compound & space group & case & method & remark & result \\
\hline
tetragonal Ba1 F1 Ga1 O4 Sr2 & I4/mcm & chlorine atom occupying an oxygen lattice site, in the growth environment that most promotes this defect & r²SCAN with HSE06 band edges & - & defect formation energy at the valence band maximum (q = +1) -1.32 eV \\
orthorhombic barium titanium oxide & C222_1 & tantalum atom occupying a titanium lattice site, 4a site at x = 0.03, y = 0, z = 0, growth conditions giving the lowest defect formation energy & r²SCAN with HSE06 band edges & further charges may be stable & defect formation energy at the valence band maximum (q = 0) 0.27 eV \\
rhombohedral tristrontium tungstate & R-3 & strontium self-interstitial, in the growth environment that most promotes this defect & r²SCAN with HSE06 band edges & further charges may be stable & defect formation energy at the valence band maximum (q = +1) -0.65 eV \\
rhombohedral C1 F1 K3 O3 & R-3c & potassium self-interstitial, in the growth environment that most promotes this defect & r²SCAN with HSE06 band edges & further charges may be stable & defect formation energy at the valence band maximum (q = +1) -2.21 eV; defect formation energy at the valence band maximum (q = 0) 2.90 eV \\
monoclinic Ba6 S2 Se1 Te3 & C2/m & sulfur on the tellurium site, Wyckoff position 4g (0, 0.34, 0), chemical potential limit giving the lowest defect formation energy & r²SCAN+rVV10 with HSE06 band edges & - & defect formation energy at the valence band maximum (q = 0) 0.15 eV \\
monoclinic O9 V2 Zn4 & P2_1 & molybdenum atom occupying a vanadium lattice site, 2a site at x = 0.04, y = 0.7, z = 0.56, growth conditions giving the lowest defect formation energy & r²SCAN with HSE06 band edges & further charges may be stable & defect formation energy at the valence band maximum (q = +1) -2.38 eV; defect formation energy at the valence band maximum (q = 0) 0.68 eV \\
monoclinic Al2 O7 Si2 & C2/c & titanium atom occupying an aluminum lattice site, in the growth environment that most promotes this defect & r²SCAN with HSE06 band edges & - & defect formation energy at the valence band maximum (q = 0) 0.57 eV \\
BaIn2O4 & P21/m & interstitial O, in the growth that favours it most & r²SCAN with HSE06 band edges & - & defect formation energy at the valence band maximum (q = +2) 0.48 eV \\